{"formula": "orthorhombic Sr₂GeO₄ (strontium orthogermanate)", "sg": "Ama2", "xc": "r2SCAN meta-GGA", "electrons per atom (filled shells, Ge 4s)": 0.5, "band centre from the valence band top (filled shells, Ge 4s) [eV]": -6.05, "electrons per atom (filled shells, Ge 4p)": 1.0, "band centre from the valence band top (filled shells, Ge 4p) [eV]": -3.27, "electrons per atom (filled shells, O 2p)": 5.2, "band centre from the valence band top (filled shells, O 2p) [eV]": -1.62}
{"formula": "YNi9Si3", "sg": "C2/m", "xc": "r2SCAN meta-GGA", "electrons per atom (filled shells, Y 4d)": 2.3, "band centre from the Fermi level (filled shells, Y 4d) [eV]": -3.20, "electrons per atom (filled shells, Ni 3d)": 8.9, "band centre from the Fermi level (filled shells, Ni 3d) [eV]": -2.10, "electrons per atom (filled shells, Si 3p)": 3.1, "band centre from the Fermi level (filled shells, Si 3p) [eV]": -5.04}
{"formula": "rhombohedral K₂ZrNb₆Cl₁₈", "sg": "R3̄", "xc": "r2SCAN meta-GGA", "electrons per atom (filled shells, Cl 3p)": 5.4, "band centre from the valence band top (filled shells, Cl 3p) [eV]": -5.56}
{"formula": "monoclinic V₂Ni₃Rh₄", "sg": "C2/m", "xc": "r2SCAN meta-GGA", "electrons per atom (filled shells, V 3d)": 3.8, "band centre from the Fermi level (filled shells, V 3d) [eV]": -2.39, "electrons per atom (filled shells, Ni 3d)": 8.8, "band centre from the Fermi level (filled shells, Ni 3d) [eV]": -2.04, "electrons per atom (filled shells, Rh 4d)": 8.3, "band centre from the Fermi level (filled shells, Rh 4d) [eV]": -3.23}
{"formula": "monoclinic CrP₂O₇", "sg": "C2", "xc": "r2SCAN+U", "electrons per atom (filled shells, Cr 3d)": 3.9, "band centre from the Fermi level (filled shells, Cr 3d) [eV]": -3.65, "electrons per atom (filled shells, P 3p)": 1.1, "band centre from the Fermi level (filled shells, P 3p) [eV]": -6.16, "electrons per atom (filled shells, O 2p)": 5.0, "band centre from the Fermi level (filled shells, O 2p) [eV]": -3.74}
{"formula": "orthorhombic Ti₃Ir₂Cu", "sg": "Cmmm", "xc": "r2SCAN meta-GGA", "electrons per atom (filled shells, Ti 3d)": 2.9, "band centre from the Fermi level (filled shells, Ti 3d) [eV]": -2.78, "electrons per atom (filled shells, Ir 5d)": 7.9, "band centre from the Fermi level (filled shells, Ir 5d) [eV]": -4.04, "electrons per atom (filled shells, Cu 3d)": 9.7, "band centre from the Fermi level (filled shells, Cu 3d) [eV]": -3.64}
{"formula": "trigonal Sc₃Mg₂In", "sg": "P3̄m1", "xc": "r2SCAN meta-GGA", "electrons per atom (filled shells, Sc 3d)": 2.0, "band centre from the Fermi level (filled shells, Sc 3d) [eV]": -1.10, "electrons per atom (filled shells, In 5s)": 1.3, "band centre from the Fermi level (filled shells, In 5s) [eV]": -5.89, "electrons per atom (filled shells, In 5p)": 3.2, "band centre from the Fermi level (filled shells, In 5p) [eV]": -2.11}
{"formula": "tetragonal Sr₆Al₇O₁₆F", "sg": "I4̄2d", "xc": "r2SCAN meta-GGA", "electrons per atom (filled shells, Al 3p)": 0.7, "band centre from the valence band top (filled shells, Al 3p) [eV]": -2.65, "electrons per atom (filled shells, O 2p)": 5.3, "band centre from the valence band top (filled shells, O 2p) [eV]": -1.63, "electrons per atom (filled shells, F 2p)": 5.8, "band centre from the valence band top (filled shells, F 2p) [eV]": -1.53}
{"formula": "C14H18BrClN2", "sg": "P-1", "xc": "r2SCAN+rVV10", "electrons per atom (filled shells, C 2p)": 2.8, "band centre from the valence band top (filled shells, C 2p) [eV]": -5.03, "electrons per atom (filled shells, H 1s)": 0.7, "band centre from the valence band top (filled shells, H 1s) [eV]": -5.84, "electrons per atom (filled shells, N 2p)": 3.5, "band centre from the valence band top (filled shells, N 2p) [eV]": -5.51}
{"formula": "tetragonal La₂AuZn₄Ge₃", "sg": "P4̄m2", "xc": "r2SCAN meta-GGA", "electrons per atom (filled shells, La 5d)": 2.4, "band centre from the Fermi level (filled shells, La 5d) [eV]": -2.77, "electrons per atom (filled shells, La 4f)": 0.2, "band centre from the Fermi level (filled shells, La 4f) [eV]": -1.87, "electrons per atom (filled shells, Au 5d)": 9.6, "band centre from the Fermi level (filled shells, Au 5d) [eV]": -4.97}
{"formula": "cubic ScTiCuZn", "sg": "F4̄3m", "xc": "r2SCAN meta-GGA", "electrons per atom (filled shells, Zn 3d)": 9.9, "band centre from the Fermi level (filled shells, Zn 3d) [eV]": -7.33}
{"formula": "orthorhombic Mg₂In₅Bi", "sg": "Pbam", "xc": "r2SCAN meta-GGA", "electrons per atom (filled shells, Bi 6p)": 3.5, "band centre from the Fermi level (filled shells, Bi 6p) [eV]": -3.05}
{"formula": "orthorhombic V₆W₅Al", "sg": "Cmmm", "xc": "r2SCAN meta-GGA", "electrons per atom (filled shells, V 3d)": 3.9, "band centre from the Fermi level (filled shells, V 3d) [eV]": -1.70, "electrons per atom (filled shells, W 5d)": 5.1, "band centre from the Fermi level (filled shells, W 5d) [eV]": -2.24, "electrons per atom (filled shells, Al 3p)": 2.6, "band centre from the Fermi level (filled shells, Al 3p) [eV]": -2.97}
{"formula": "LaMoF6", "sg": "C2/m", "xc": "r2SCAN+U", "electrons per atom (filled shells, La 5d)": 0.8, "band centre from the valence band top (filled shells, La 5d) [eV]": -5.11, "electrons per atom (filled shells, La 4f)": 0.2, "band centre from the valence band top (filled shells, La 4f) [eV]": -4.23, "electrons per atom (filled shells, Mo 4d)": 3.8, "band centre from the valence band top (filled shells, Mo 4d) [eV]": -2.39}
{"formula": "monoclinic C₁₅H₂₀O₃", "sg": "Cc", "xc": "r2SCAN+rVV10", "electrons per atom (filled shells, C 2p)": 2.8, "band centre from the valence band top (filled shells, C 2p) [eV]": -4.84, "electrons per atom (filled shells, H 1s)": 0.7, "band centre from the valence band top (filled shells, H 1s) [eV]": -5.11, "electrons per atom (filled shells, O 2p)": 4.4, "band centre from the valence band top (filled shells, O 2p) [eV]": -3.77}
{"formula": "tetragonal CaV₄O₉", "sg": "P4/n", "xc": "r2SCAN+U", "electrons per atom (filled shells, V 3d)": 3.0, "band centre from the valence band top (filled shells, V 3d) [eV]": -3.38, "electrons per atom (filled shells, O 2p)": 4.9, "band centre from the valence band top (filled shells, O 2p) [eV]": -3.90}
{"formula": "Mg2Ga9Sn", "sg": "P4/mmm", "xc": "r2SCAN meta-GGA", "electrons per atom (filled shells, Sn 5p)": 2.2, "band centre from the Fermi level (filled shells, Sn 5p) [eV]": -4.08}
{"formula": "orthorhombic FrCuThTe₃", "sg": "Cmcm", "xc": "r2SCAN+rVV10", "electrons per atom (filled shells, Cu 3d)": 9.8, "band centre from the valence band top (filled shells, Cu 3d) [eV]": -1.84, "electrons per atom (filled shells, Th 6d)": 2.5, "electrons per atom (filled shells, Th 5f)": 0.6, "band centre from the valence band top (filled shells, Th 5f) [eV]": -1.18, "electrons per atom (filled shells, Te 5s)": 1.7}
{"formula": "Pt5GaBi", "sg": "P4/mmm", "xc": "r2SCAN meta-GGA", "electrons per atom (filled shells, Bi 6s)": 1.7, "band centre from the Fermi level (filled shells, Bi 6s) [eV]": -11.91, "electrons per atom (filled shells, Bi 6p)": 3.2, "band centre from the Fermi level (filled shells, Bi 6p) [eV]": -4.24}
{"formula": "monoclinic Ca₄InGe", "sg": "C2/c", "xc": "r2SCAN meta-GGA", "electrons per atom (filled shells, Ge 4p)": 4.0, "band centre from the Fermi level (filled shells, Ge 4p) [eV]": -1.79}
{"formula": "tetragonal IrPdZn₅", "sg": "P4/mmm", "xc": "r2SCAN meta-GGA", "electrons per atom (filled shells, Ir 5d)": 8.7, "band centre from the Fermi level (filled shells, Ir 5d) [eV]": -2.70, "electrons per atom (filled shells, Pd 4d)": 9.7, "band centre from the Fermi level (filled shells, Pd 4d) [eV]": -3.18, "electrons per atom (filled shells, Zn 3d)": 10, "band centre from the Fermi level (filled shells, Zn 3d) [eV]": -7.49}
{"formula": "La3Cr2N6", "sg": "I4/mmm", "xc": "r2SCAN meta-GGA", "electrons per atom (filled shells, La 5d)": 1.4, "band centre from the Fermi level (filled shells, La 5d) [eV]": -3.22, "electrons per atom (filled shells, La 4f)": 0.2, "band centre from the Fermi level (filled shells, La 4f) [eV]": -2.13, "electrons per atom (filled shells, Cr 3d)": 4.2, "band centre from the Fermi level (filled shells, Cr 3d) [eV]": -3.42}
{"formula": "tetragonal HfTiSnO₆", "sg": "P4₂nm", "xc": "r2SCAN meta-GGA", "electrons per atom (filled shells, Hf 5d)": 1.6, "band centre from the valence band top (filled shells, Hf 5d) [eV]": -3.49, "electrons per atom (filled shells, Ti 3d)": 1.9, "band centre from the valence band top (filled shells, Ti 3d) [eV]": -3.43, "electrons per atom (filled shells, Sn 5s)": 0.6, "band centre from the valence band top (filled shells, Sn 5s) [eV]": -6.72}
{"formula": "LaFe2Al5", "sg": "Immm", "xc": "r2SCAN meta-GGA", "electrons per atom (filled shells, Al 3p)": 2.2, "band centre from the Fermi level (filled shells, Al 3p) [eV]": -3.33}
{"formula": "Pd8AgBi2", "sg": "Immm", "xc": "r2SCAN meta-GGA", "electrons per atom (filled shells, Pd 4d)": 9.4, "band centre from the Fermi level (filled shells, Pd 4d) [eV]": -2.51, "electrons per atom (filled shells, Ag 4d)": 9.8, "band centre from the Fermi level (filled shells, Ag 4d) [eV]": -4.24, "electrons per atom (filled shells, Bi 6s)": 1.7, "band centre from the Fermi level (filled shells, Bi 6s) [eV]": -11.47}
{"formula": "orthorhombic BaIn₂GaGe", "sg": "Imm2", "xc": "r2SCAN meta-GGA", "electrons per atom (filled shells, Ba 5p)": 5.9, "band centre from the Fermi level (filled shells, Ba 5p) [eV]": -14.40, "electrons per atom (filled shells, In 5s)": 1.1, "band centre from the Fermi level (filled shells, In 5s) [eV]": -6.06, "electrons per atom (filled shells, In 5p)": 2.2, "band centre from the Fermi level (filled shells, In 5p) [eV]": -3.47}
{"formula": "tetragonal LaMn₂Si₂", "sg": "I4/mmm", "xc": "r2SCAN meta-GGA", "electrons per atom (filled shells, La 5d)": 2.3, "band centre from the Fermi level (filled shells, La 5d) [eV]": -2.95, "electrons per atom (filled shells, La 4f)": 0.2, "band centre from the Fermi level (filled shells, La 4f) [eV]": -1.96, "electrons per atom (filled shells, Mn 3d)": 5.6, "band centre from the Fermi level (filled shells, Mn 3d) [eV]": -3.25}
{"formula": "triclinic C₂₆H₃₁N₃O₆", "sg": "P1", "xc": "r2SCAN+rVV10", "electrons per atom (filled shells, N 2p)": 3.5, "band centre from the valence band top (filled shells, N 2p) [eV]": -5.53}
{"formula": "tetragonal KNaLaNbO₅", "sg": "P4/nmm", "xc": "r2SCAN meta-GGA", "electrons per atom (filled shells, K 3p)": 6.0, "band centre from the valence band top (filled shells, K 3p) [eV]": -12.49, "electrons per atom (filled shells, La 5d)": 1.1, "band centre from the valence band top (filled shells, La 5d) [eV]": -2.28, "electrons per atom (filled shells, La 4f)": 0.2, "band centre from the valence band top (filled shells, La 4f) [eV]": -1.07}
{"formula": "orthorhombic Mg₆NiCu₅", "sg": "Immm", "xc": "r2SCAN meta-GGA", "electrons per atom (filled shells, Ni 3d)": 9.1, "band centre from the Fermi level (filled shells, Ni 3d) [eV]": -1.44, "electrons per atom (filled shells, Cu 3d)": 9.9, "band centre from the Fermi level (filled shells, Cu 3d) [eV]": -3.19}
{"formula": "triclinic C₁₃H₁₃F₂IN₂", "sg": "P1̄", "xc": "r2SCAN+rVV10", "electrons per atom (filled shells, I 5p)": 4.8, "band centre from the valence band top (filled shells, I 5p) [eV]": -1.91, "electrons per atom (filled shells, F 2p)": 5.2, "band centre from the valence band top (filled shells, F 2p) [eV]": -6.59}
{"formula": "orthorhombic NiRhPt₂", "sg": "Cmmm", "xc": "r2SCAN meta-GGA", "electrons per atom (filled shells, Ni 3d)": 8.7, "band centre from the Fermi level (filled shells, Ni 3d) [eV]": -2.17, "electrons per atom (filled shells, Rh 4d)": 8.2, "band centre from the Fermi level (filled shells, Rh 4d) [eV]": -2.89, "electrons per atom (filled shells, Pt 5d)": 8.9, "band centre from the Fermi level (filled shells, Pt 5d) [eV]": -3.72}